Simulation summary

Calculations on Y3P2Te (P63/mmc) with r²SCAN+rVV10 yield a DOS at the Fermi level of 0.23 per eV per atom.
Calculations on Na2CuV2O4F6·2H2O (P21/c) with r2SCAN yield a second-order elastic constant C<sub>46</sub> of -4.0 GPa.
With r²SCAN+rVV10, we obtain for Ag3InTiS4 (P-43m) a mean Bader charge on silver atoms of 0.38 e, a mean Bader charge on indium atoms of 0.78 e, a mean Bader charge on titanium atoms of 1.70 e and a mean Bader charge on sulfur atoms of -0.91 e.
Calculations on aluminogermanate sodalite Li<sub>4</sub>Al<sub>3</sub>Ge<sub>3</sub>O<sub>12</sub>I with r2SCAN yield a ΔE(VB1–VB2) of 0.00 eV.
Calculations on FrAlSe<sub>2</sub> (C2/c, monoclinic) with r²SCAN+rVV10 shifted to the HSE06 gap yield a refractive index n at 589 nm for polarisation normal to (100) of 2.08, an index of refraction for b-polarized light (589 nm) of 2.09 and a refractive index for 589 nm light polarised parallel to the c-axis of 2.17.
With r2SCAN, we obtain for GdK2Nb2O8Rb (P-3m1, trigonal) a net magnetic moment μ of 0.5 μB/atom.
With r2SCAN, we obtain for MoMnAs (F-43m, cubic) a formation energy per atom of -0.1 eV/atom.
With r²SCAN with spin–orbit coupling, we obtain for potassium tetrathionate (Cc, monoclinic) a VB spin splitting of 4 meV and a spin-orbit-induced spin splitting in the conduction band of 3 meV.